According to LDA, trigonal GaInAsN (P3m1) (remark: without LO-TO splitting) has a highest zone-center phonon frequency of 483 cm⁻¹.

According to LDA, trigonal CoIr₂ (P3̄m1) has a calculated band gap of 0.00 eV.

According to PBE, orthorhombic Y₃Mn₆Pb₅ (Immm) has a net magnetic moment of 1.11 μB per atom.

At the PBE level, cubic ZrMnCoAl (F4̄3m) shows a density of 6.843 g/cm³, a mean distance to the nearest neighbour of 2.635 Å, a lattice constant a of 6.085 Å and a mean distance from the Zr site to its 8 nearest neighbours of 2.635 Å.

According to SevenNet-l3i5 (machine-learned potential), rhombohedral ordered CdS₀.₈Se₀.₂ (R3m) (biaxial ε∥ = +1.6%, (101̄0) plane) has an energy relative to the unstrained cell of 3.026 meV/atom and a mean in-plane stress, positive in tension of 1.128 GPa.

At the PBEsol level, orthorhombic HfCoNiSi₂ (Cmme) shows a density of states within about 0.4 eV of the Fermi level of 0.578 states/eV per atom and an energy relative to the Cccm order of -0.913 meV/atom.

At the PET-OMat-S (machine-learned potential) level, trigonal CoCuAl (P3m1) shows a volume of 12.4 Å³ per atom.

At the LDA level, VMoN2 (P-3m1) shows a density of states within about 0.2 eV of the Fermi level of 0.454 states/eV per atom and a mean Fermi velocity of 5.113 10⁵ m/s.

According to PBE, monoclinic MoP₂ (C2/m) (shear strain of +2.25% between the [010] and [001] directions) has a density of states within about 0.2 eV of the Fermi level of 0.245 states/eV per atom, an energy relative to the unstrained cell of 2.001 meV/atom and a shear stress of 1.916 GPa.

At the PET-MAD-S 1.6 (machine-learned potential) level, orthorhombic Ba₂Ta₂O₇ (Imma) (biaxial ε∥ = +1.5%, (010) plane) shows a volume of 15.1 Å³ per atom.

According to PET-OMat-S (machine-learned potential), orthorhombic ZrNbMo₂Si₄ (Pmmm) has a formation energy of -0.22 eV per atom.

At the rev-vdW-DF2 level, rhombohedral TaS₂ (R3̄m) shows a calculated band gap of 0.00 eV.

According to PBE, monoclinic Ho₃Fe₂Ga₉ (C2/m) has a volume of 17.5 Å³ per atom.

According to PBEsol, tetragonal VHfCN (P4/mmm) (remark: doubtful) has a largest spin moment on one atom of 0.003 μB.

According to PBE, trigonal Mg₂AsCl (P3m1) (biaxial ε∥ = +1.2%, (0001) plane) has an energy relative to the unstrained cell of 1.731 meV/atom and a mean in-plane stress, positive in tension of 1.151 GPa.

At the PBEsol level, rhombohedral Zr₂NSe (R3̄m) shows a formation energy of -1.59 eV per atom.

At the PBEsol level, tetragonal ordered BaZr₀.₅Ti₀.₅O₃ (P4/mmm) (4 GPa) shows a change in volume of -2.234 %.

At the rSCAN level, a 2D sheet of MoCl₃ (+3.6% in-plane biaxial strain) shows a net magnetic moment of 0.25 μB per atom.

At the r²SCAN level, monoclinic TiTa₅Ru₆ (P2/m) (12 GPa) shows a volume of 14.9 Å³ per atom.

At the SevenNet-l3i5 (machine-learned potential) level, orthorhombic ordered Hf₀.₅Ti₀.₅WMo (Imm2) (biaxial ε∥ = -1%, (001) plane) shows an energy relative to the unstrained cell of 2.228 meV/atom and a mean in-plane stress, positive in tension of -1.994 GPa.

At the SevenNet-l3i5 (machine-learned potential) level, KLaTiO4 (I4mm) (remark: without LO-TO splitting) shows a highest zone-center phonon frequency of 604 cm⁻¹.

At the mBJ level, sinoite (Si₂N₂O) (biaxial ε∥ = -1.2%, (010) plane) shows a hole mass (harmonic mean over directions) of 3.175 m_e.

According to PBEsol, tetragonal Ga₂AlAs₃ (I4̄m2) has a mean electron effective mass of 0.05 electron masses.

At the PBE level, hexagonal Nb₂Ni₃Ga (P6₃/mmc) shows a largest spin moment on one atom of 0.000 μB.